First-principles data

ordered Sc₀.₅In₀.₅N [P3m1] by PW91 => electron effective mass 0.20 electron masses
MoCrO₆ [Amm2], lattice parameters set to WMoO₆ values by revTPSS (remark: doubtful) => density of states within about 0.2 eV of the Fermi level 0.153 states/eV per atom
antiperovskite Ca₃NBi by PBE0@PBE => calculated smallest direct gap 1.919 eV
orthorhombic magnesium germanium nitride [Pna2₁], +1.5% [001] uniaxial strain by DFT-PBEsol => energy relative to the unstrained cell 1.865 meV/atom, uniaxial stress, positive in tension 3.552 GPa
farringtonite Mg3P2O8 [P21/c] by PBE+D3(BJ) => formation energy -2.57 eV per atom; vs experiment: formation enthalpy = -3790 kJ/mol
SbPN₂Cl₄ [Cm] by PBE+D3(BJ) (remark: doubtful) => hole mass (harmonic mean over directions) 4.211 m_e
Nb₃ZrO₈ [Pmm2] by MACE-MPA-0 (machine-learned potential) => volume 18.6 Å³ per atom
orthorhombic perovskite sodium zinc fluoride, +3% (001) biaxial strain by DFT-PBE (remark: doubtful) => hole mass (harmonic mean over directions) 1.635 m_e